r2SCAN+rVV10 run on monoclinic Ag1 Au1 Ca1 Ge1 S4 (C2, No. 5) finished: computed band-gap energy = 0.98 eV
DFT (r2SCAN) run on GaB3P4 (Amm2) finished: polycrystalline shear wave velocity = 5.257 km s⁻¹, θ_D^el = 710.8 K
DFT (r2SCAN) run on orthorhombic ordered GaP0.5As0.25Sb0.25 (P2221, No. 17) finished: a-axis lattice constant = 5.691 angstrom, unit cell dimension b = 11.31 angstrom, c = 5.676 angstrom
MACE-MPA-0 (machine-learned potential) run on rhombohedral O6 Os1 Rh1 Sr2 (R-3, No. 148) finished: heat of formation = -1.86 eV/atom
DFT-PBEsol run on trigonal ordered BaAl0.5Ga1.5O4 (P3, No. 143) (remark: doubtful: the cell and its end members may not have kept one structure) finished: mixing enthalpy with respect to P6322 BaAl2O4 and P6322 BaGa2O4 = 1.938 meV per atom
DFT (LDA) run on tetragonal iron(III) fluoride (I41/amd, No. 141), Mn_Fe, 1 out of 8 finished: total magnetic moment per cell = 1 μ_B, maximum local spin moment = 4.193 μ_B
hybrid DFT (HSE06) run on trigonal ordered PbSn2S1.5Se1.5(10-10) surface (P-3m1, No. 164), 3.6 Å thick finished: E_vac − E_VBM = 4.95 eV
DFT-PBEsol run on tetragonal O5 Sc4 (I4/m, No. 87) finished: average volume per atom = 11.4 Å³/atom